{"formula": "LiSrFe4P4", "sg": "P4/mmm", "xc": "r2SCAN", "density [g/cm³]": 4.89, "energy above competing phases [meV/atom]": 58, "cohesive energy [eV/atom]": 4.16, "states at Fermi level [per eV per atom]": 0.37}
{"formula": "Cs8Au3", "sg": "Pm-3m", "xc": "r2SCAN", "density [g/cm³]": 4.02, "energy above competing phases [meV/atom]": 22, "cohesive energy [eV/atom]": 1.61, "states at Fermi level [per eV per atom]": 0.53}
{"formula": "LiCd2InTe4", "sg": "I-42m", "xc": "r2SCAN+rVV10", "density [g/cm³]": 5.30, "energy above competing phases [meV/atom]": -1, "cohesive energy [eV/atom]": 2.75}
{"formula": "AgPbMgF₅", "sg": "Pbcn", "xc": "r2SCAN", "density [g/cm³]": 6.75, "energy above competing phases [meV/atom]": 5, "cohesive energy [eV/atom]": 4.16}
{"formula": "Ba₄Sb₃", "sg": "I-43d", "xc": "r2SCAN+rVV10", "density [g/cm³]": 5.33, "energy above competing phases [meV/atom]": 31, "cohesive energy [eV/atom]": 3.75, "states at Fermi level [per eV per atom]": 1.10}
{"formula": "Li₂Mg₂HfTeSe₄", "sg": "C2/m", "xc": "r2SCAN", "density [g/cm³]": 5.21, "cohesive energy [eV/atom]": 3.88}
{"formula": "BeScBr", "sg": "P-3m1", "xc": "r2SCAN+rVV10", "density [g/cm³]": 3.72, "cohesive energy [eV/atom]": 4.15, "states at Fermi level [per eV per atom]": 0.568}
{"formula": "B2 HfOs", "xc": "r2SCAN", "density [g/cm³]": 17.93, "energy above competing phases [meV/atom]": -236, "cohesive energy [eV/atom]": 8.01, "states at Fermi level [per eV per atom]": 0.13}
{"formula": "CsCl-type KF", "xc": "r2SCAN+rVV10", "density [g/cm³]": 3.08, "energy above competing phases [meV/atom]": 38, "cohesive energy [eV/atom]": 3.83, "observed": "KF (Fm-3m): density = 2.49 g/cm³ (293 K), cohesive energy = 731 kJ/mol (heats of formation)"}
{"formula": "BeSn₂OF₄", "sg": "P-1", "xc": "r2SCAN+rVV10", "density [g/cm³]": 4.96, "energy above competing phases [meV/atom]": 22, "cohesive energy [eV/atom]": 4.73}
{"formula": "K₂PdH₄F₈", "sg": "P-1", "xc": "r2SCAN+rVV10", "density [g/cm³]": 2.83, "cohesive energy [eV/atom]": 3.55}
{"formula": "H₅IO₃", "sg": "P2₁", "xc": "r2SCAN+D4", "density [g/cm³]": 2.88, "energy above competing phases [meV/atom]": 23}
{"formula": "Cs2NiP", "sg": "P-6m2", "xc": "r2SCAN+rVV10", "density [g/cm³]": 4.47, "energy above competing phases [meV/atom]": 51, "cohesive energy [eV/atom]": 2.85, "states at Fermi level [per eV per atom]": 0.40}
{"formula": "Ca2PbN", "sg": "Cmcm", "xc": "r2SCAN", "density [g/cm³]": 5.59, "energy above competing phases [meV/atom]": -48, "cohesive energy [eV/atom]": 3.81, "states at Fermi level [per eV per atom]": 0.17}
{"formula": "epsilon-ZrH₂", "sg": "I4/mmm", "xc": "r2SCAN", "density [g/cm³]": 5.64, "energy above competing phases [meV/atom]": -58, "states at Fermi level [per eV per atom]": 0.17, "observed": "density = 5.6 g/cm³ (298 K)"}
{"formula": "BaRh2Ge2", "sg": "I4/mmm", "xc": "r2SCAN", "density [g/cm³]": 7.58, "cohesive energy [eV/atom]": 4.96, "states at Fermi level [per eV per atom]": 0.224}
{"formula": "cubic CsHgCl₃", "xc": "r2SCAN", "density [g/cm³]": 4.84, "energy above competing phases [meV/atom]": 17, "cohesive energy [eV/atom]": 2.43}
{"formula": "CsLuCdTe₃", "sg": "Cmcm", "xc": "r2SCAN+rVV10", "density [g/cm³]": 6.16, "energy above competing phases [meV/atom]": -13, "cohesive energy [eV/atom]": 3.61, "observed": "density = 6.106 g/cm³ (orthorhombic, X-ray density)"}
{"formula": "Ti₂RhSb₃", "sg": "P-4m2", "xc": "r2SCAN", "density [g/cm³]": 7.83, "energy above competing phases [meV/atom]": 265, "cohesive energy [eV/atom]": 4.15, "states at Fermi level [per eV per atom]": 0.75}
{"formula": "TmNiSn", "sg": "Pnma", "xc": "r2SCAN", "density [g/cm³]": 9.85, "energy above competing phases [meV/atom]": -45, "states at Fermi level [per eV per atom]": 0.48}
{"formula": "SbPO₄", "sg": "P2₁/m", "xc": "r2SCAN", "density [g/cm³]": 4.29, "energy above competing phases [meV/atom]": -71, "cohesive energy [eV/atom]": 4.91, "observed": "density = 4.45 g/cm³ (X-ray density)"}
{"formula": "dolomite-type BaTi(BO₃)₂", "xc": "r2SCAN+rVV10", "density [g/cm³]": 4.24, "energy above competing phases [meV/atom]": 8, "cohesive energy [eV/atom]": 6.78}
{"formula": "ThMgAs₂", "sg": "R-3m", "xc": "r2SCAN", "density [g/cm³]": 6.80, "energy above competing phases [meV/atom]": 75, "cohesive energy [eV/atom]": 4.51}
{"formula": "ThOCl₂", "sg": "P2₁/m", "xc": "r2SCAN+rVV10", "density [g/cm³]": 6.19, "energy above competing phases [meV/atom]": -23, "cohesive energy [eV/atom]": 6.19}
{"formula": "Ti2In5", "sg": "P4/mbm", "xc": "r2SCAN", "density [g/cm³]": 7.37, "energy above competing phases [meV/atom]": -101, "cohesive energy [eV/atom]": 3.30, "states at Fermi level [per eV per atom]": 0.37}
{"formula": "CsNaHfF₆", "sg": "Pnma", "xc": "r2SCAN+rVV10", "density [g/cm³]": 4.80, "energy above competing phases [meV/atom]": 20, "cohesive energy [eV/atom]": 5.25}
{"formula": "MgTiRhGa", "sg": "F-43m", "xc": "r2SCAN+rVV10", "density [g/cm³]": 6.87, "energy above competing phases [meV/atom]": 61, "cohesive energy [eV/atom]": 4.46}
{"formula": "Lu₇Pd₂Te₂", "sg": "Imm2", "xc": "r2SCAN+rVV10", "density [g/cm³]": 10.21, "energy above competing phases [meV/atom]": -9, "cohesive energy [eV/atom]": 5.07, "states at Fermi level [per eV per atom]": 0.75}
{"formula": "AcC₆", "sg": "P6/mmm", "xc": "r2SCAN", "density [g/cm³]": 5.96, "energy above competing phases [meV/atom]": -8, "cohesive energy [eV/atom]": 7.15, "states at Fermi level [per eV per atom]": 0.22}
{"formula": "ordered K₀.₅Li₀.₅NbO₃", "sg": "P4mm", "xc": "r2SCAN+rVV10", "density [g/cm³]": 4.28, "cohesive energy [eV/atom]": 6.10}
{"formula": "Nb₃H", "sg": "I-4m2", "xc": "r2SCAN", "density [g/cm³]": 8.13, "energy above competing phases [meV/atom]": 33, "cohesive energy [eV/atom]": 5.53, "states at Fermi level [per eV per atom]": 0.82}
{"formula": "Th3Si(P2O7)4", "sg": "P1", "xc": "r2SCAN", "density [g/cm³]": 4.09, "cohesive energy [eV/atom]": 6.06}